According to PBE, YNbN₂ in No. 8 has a ρ of 7.00 g/cm³, a decomposition energy ΔE_d (compound minus competing phases) of 48 meV per atom, a cohesive energy per atom of 6.80 eV atom⁻¹ and a D(E_F) of 0.12 per eV per atom.
At the r²SCAN level, the (001) surface of RbPd2P2 in P4/mmm shows a workfunction of 1.70 eV.
At the r²SCAN level, CdSiO₃ in No. 148 shows a formation enthalpy of -2.21 eV atom⁻¹. When CdSiO3 (phase not stated) is measured, the formation enthalpy is -1189 kJ/mol (298 K).
According to r²SCAN, LaRhSi in P4/nmm has a cell volume per atom of 22.0 A^3/atom.
At the r²SCAN level, YZr2W3Re3 in P-3m1 shows a magnetic moment per atom of 0.00 μB per atom.
At the r²SCAN level, the CaAcPtGe (001) surface in No. 38 shows a specific surface energy of 0.69 J/m^2.
According to r²SCAN+rVV10, Rb₂Cd₂O₃ in No. 12 has a formation enthalpy of -1.28 eV atom⁻¹.
According to r²SCAN+rVV10, ScPd₂Pb in No. 225 has a ρ of 10.71 g/cm³, a decomposition energy ΔE_d (compound minus competing phases) of -3 meV per atom, a cohesive energy per atom of 4.76 eV atom⁻¹ and a D(E_F) of 0.44 per eV per atom.
At the r²SCAN level, the Ba₄RhPt₃ (0001) surface in No. 164 shows a specific surface energy of 0.73 J/m^2.
According to r²SCAN+rVV10, Cd₂SbCl₇ in No. 166 has a magnetic moment per atom of 0.00 μB per atom.
At the RPBE level, the Co₅Ir₃P₄ (100) surface in No. 215 shows an energy of nitrogen adsorption with the revised Perdew–Burke–Ernzerhof (RPBE) functional of -0.82 eV, an energy of oxygen adsorption with the revised Perdew–Burke–Ernzerhof (RPBE) functional of -0.08 eV and a RPBE adsorption energy difference E_ads(N) − E_ads(O) of -0.74 eV.
According to PBEsol, In2O3: In2O3 with 1 N and 2 Sn added, and 2 In removed, in charge state +1, structure 96e67a has an energy difference ΔE with respect to the starting configuration of -0.34 eV.
According to DD-r²SCANH with spin-orbit coupling, Rb₄ICl₃ in No. 229 has a smallest vertical gap relative to the band gap E_g, both from DD-r2SCANH of 0.00 eV.
According to r²SCAN+rVV10, PbMg(BO₃)₂ in No. 148 has a largest principal effective mass of holes of 27.33 mₑ, a vertical energy spacing from the valence band edge to the next band below of 0.29 eV, a minimum interband spacing to the next-higher band over near-edge electron states of 4.75 eV and a minimum VB1–VB2 splitting over states near the VBM of 0.01 eV.
According to PBEsol, Cu: the Cu(100) surface with 2 Cu and 1 Si added, structure 1efc69 has an energy difference ΔE with respect to the starting configuration of -0.69 eV.
According to PBE, LiO in No. 225 has a formation enthalpy of -1.02 eV atom⁻¹. When Li2O2 (P63/mmc) is measured, the formation enthalpy is -151.7 kcal/mol, or -1.645 eV/atom (298 K).